Simulation summary

HSE gives Si substituting for O (Si_O) in rhombohedral LaAlO3 (R-3c) a Si–O nearest-neighbour bond length for charge 0 of 1.86 Å, a Δr(Si) from the lattice site, q = 0 of 0.24 Å, a Si–Al nearest-neighbour bond length for charge -2 of 2.18 Å and a Δr(Si) from the lattice site, q = -2 of 0.02 Å.